DFT results

HSE06 ΔSCF on r²SCAN+rVV10 geometries gives a surface Zn atom (bonded to 3 O, and to O of the adsorbate; 1.6 Å below the adsorbate-free surface's top heavy atom) beside adsorbed atomic O on pristine am-InGaZnO₄ surface (coverage 0.86 per nm²) (remark: its lab check passed, but had no case like this; one small patch, and a learned potential made the glass; a bond of the surface opens) a Zn 2p3/2 core-level shift with respect to the substrate line of 0.78 eV.